First-principles data

Rh<sub>5</sub>W<sub>3</sub> in Amm2, No. 38, substitutional Re on the W site (site 1 of 3), 1 in 12 | r²SCAN | substitution energy: 0.2 eV
Al<sub>2</sub>CuYb in C2/m, No. 12, substitutional Sc on the Yb site (20-fold site), 1 in 9 | SevenNet-l3i5 (machine-learned potential) | substitution energy: 0.2 eV
Sn<sub>2</sub>Ti<sub>2</sub>ZrS<sub>10</sub> in P3m1, No. 156, substitutional P on the S site (site 6 of 10), 1 in 30 | rVV10 | substitution energy: 2.2 eV
YSc2InN4 in Cmmm, Ge substituting for In, 1 in 6 | HSE06 (remark: doubtful) | substitution energy: 1.3 eV
lanthanum titanium trioxide (LaTiO<sub>3</sub>) in R-3c, No. 167, substitutional F on the O site, 1 in 18 | GGA-PBEsol | substitution energy: 1.2 eV
Al<sub>4</sub>ScY<sub>3</sub> in P4/mmm, No. 123, substitutional Sn on the Al site (8-fold site), 1 in 16 | OFR2 (remark: doubtful: it includes the strain energy of another functional's geometry) | substitution energy: -0.2 eV
trizinc dinitride (Zn<sub>3</sub>N<sub>2</sub>) in Ia-3, No. 206, substitutional In on the Zn site, 1 in 24 | r²SCAN (remark: doubtful) | substitution energy: 1.4 eV
CV<sub>2</sub> in P-3m1, No. 164, substitutional Zr on the vanadium site, 1 in 18 | r²SCAN | substitution energy: 1.0 eV
distrontium stannate (Sr<sub>2</sub>SnO<sub>4</sub>) in Cmce, No. 64, substitutional In on the Sn site, 1 in 4 | MACE-MPA-0 (machine-learned potential) | substitution energy: 1.6 eV
Al<sub>6</sub>AuBa in P4/mmm, No. 123, substitutional Sn on the Al site (5-fold site), 1 in 24 | SevenNet-l3i5 (machine-learned potential) | substitution energy: -0.3 eV
TaLa<sub>2</sub>NaO<sub>6</sub> in R3, No. 146, substitutional N on the O site (site 1 of 2), 1 in 24 | GGA-PBEsol | substitution energy: 5.4 eV
zinc metasilicate (ZnSiO<sub>3</sub>) in Ibam, No. 72, substitutional Cu on the Si site, 1 in 8 | GGA-PBEsol | substitution energy: 9.7 eV
Al<sub>3</sub>MnBa in Pm-3m, No. 221, substitutional Ca on the Ba site, 1 in 8 | r²SCAN | substitution energy: 0.0 eV
Ag2CuPSe4 in I-4, Ge substituting for P, 1 in 5 | r2SCAN+SOC | substitution energy: -0.5 eV
Cu2ZnSiSe4 in Pmn21, B substituting for Zn, 1 in 4 | PET-OMat-S+D3(BJ) (machine-learned potential) | substitution energy: 2.7 eV
MgZrAuAg in F-43m, Nb substituting for Zr, 1 in 8 | r²SCAN | substitution energy: 1.5 eV
Li2ReO3 in R-3c, V substituting for Re, 1 in 8 | GGA-PBEsol (remark: doubtful) | substitution energy: -4.3 eV
AgCo<sub>3</sub> in P-6m2, No. 187, substitutional Mg on the Ag site, 1 in 9 | r2SCAN+rVV10 (remark: doubtful: it includes the strain energy of another functional's geometry) | substitution energy: -0.9 eV
BaWO4 in C2/c, Ir substituting for W, 1 in 4 | r2SCAN+rVV10 | substitution energy: 8.6 eV
Bi<sub>2</sub>Si<sub>2</sub>O<sub>7</sub> in C2/m, No. 12, substitutional Ge on the Si site, 1 in 6 | PET-OMAD-S+D3(BJ) (machine-learned potential) | substitution energy: 3.5 eV
GaAgPdPt in P4mm, No. 99, substitutional Pb on the Ga site, 1 in 8 | r²SCAN | substitution energy: 2.4 eV
Mo<sub>6</sub>VTi in P4/mmm, No. 123, substitutional Zr on the vanadium site, 1 in 4 | GGA-PBEsol | substitution energy: 0.6 eV
GaCoIrSc in F-43m, No. 216, substitutional Zr on the Sc site, 1 in 8 | r²SCAN | substitution energy: -0.3 eV
AgW<sub>4</sub> in I4/m, No. 87, substitutional Pd on the Ag site, 1 in 5 | LDA (remark: doubtful: it includes the strain energy of another functional's geometry) | substitution energy: -1.1 eV